Task: estimate the DFT-PBEsol result for Re randomly substituted for Rh in Rh in Fm-3m (2.9 for every 100 atomic sites of the perfect crystal).
Answer: typical Re–Re nearest-neighbor distance 4.16 angstrom, typical nearest-neighbor distance from Re to Rh 2.63 angstrom and typical Rh–Rh nearest-neighbor distance 2.66 angstrom